When HfO2:Nb,Sr with a 3-fold VO beside both dopants (Δμ(O) = −2 eV) is calculated with hybrid DFT (HSE06) (remark: Fermi level 2 eV below the conduction edge), the formation energy is 2.76 eV.